formula; case; method; remark; result
diamond (Fd-3m) with B on 3.12% of the C sites (5.5×10²¹ cm⁻³); periodic array of neutral dopants, at the undoped r2SCAN lattice, no spin-orbit coupling; r²SCAN; not checked against measurements; "doped-to-undoped band velocity ratio at the Fermi surface, corrected for supercell band folding 0.97; unfolded-band spectral weight at kF 85 %; B-derived fraction of the band at the Fermi level EF 8.2 %; contribution of the replaced host atom to the band at the Fermi surface before doping 3.1 %"
wurtzite CdS (P63mc) with Ga on 6.25% of the Cd sites (1.2×10²¹ cm⁻³); periodic array of neutral dopants, at the undoped r2SCAN+rVV10 lattice, no spin-orbit coupling; HSE06 on r2SCAN geometries; not checked against measurements; "doped-to-undoped band velocity ratio at the Fermi surface, corrected for supercell band folding 1.05; unfolded-band spectral weight at kF 71 %; Ga-derived fraction of the band at the Fermi level EF 18 %; contribution of the replaced host atom to the band at the Fermi surface before doping 2.9 %"
Zn2SnO4 (P4122), with 6.25% of Zn replaced by Zr (1.5 × 10^21 cm^-3); neutral dopants periodically arranged on sites of symmetry 2 with 6-fold oxygen coordination, undoped lattice constants from r2SCAN, SOC omitted; TASK on r2SCAN geometries; "not checked against measurements; another form is close in energy, and other methods may prefer it"; "doped-to-undoped band velocity ratio at the Fermi surface, corrected for supercell band folding 0.88; unfolded-band spectral weight at kF 86 %; Zr-derived fraction of the band at the Fermi level EF 6.3 %; contribution of the replaced host atom to the band at the Fermi surface before doping 0.7 %"
F-43m GaSb host with silicon incorporated at 1.56% of the gallium lattice positions (2.7×10²⁰ cm⁻³); neutral dopants in a periodic supercell, lattice constants fixed at the undoped r2SCAN+rVV10 values, without SOC; LAK on r2SCAN geometries; not checked against measurements; "doped-to-undoped band velocity ratio at the Fermi surface, corrected for supercell band folding 0.98; unfolded-band spectral weight at kF 96 %; Si-derived fraction of the band at the Fermi level EF 4.8 %; contribution of the replaced host atom to the band at the Fermi surface before doping 0.8 %"